Simulation summary

MoGa (space group P4/mmm), under 3 GPa pressure; DFT-PBE; calculated Eg: 0.00 eV
HfSi7C8 (space group Pm); HSE06@PBE; calculated Eg: 2.53 eV
ZnSO4 (space group I-4); HSE06@PBE; calculated Eg: 6.66 eV
Na3As-type Na3Sb, +2.4% equibiaxial strain in (11-20); GW (G0W0@PBEsol); calculated Eg: 0.75 eV [experimental value: Na3Sb (hexagonal, P63/mmc): band gap = 1.1 eV (n-type photocathode)]
MoSiC2 (space group P-4m2), +3% (001) biaxial strain, out-of-plane dimension fixed; TPSS; calculated Eg: 0.00 eV
InAlO3 (space group C2/m); DFT (r2SCAN); calculated Eg: 2.60 eV
BiSbSe3, nanosheet; revPBE; calculated Eg: 0.69 eV
MgAlPO5 (space group P2_1/c); hybrid DFT (HSE06); calculated Eg: 6.97 eV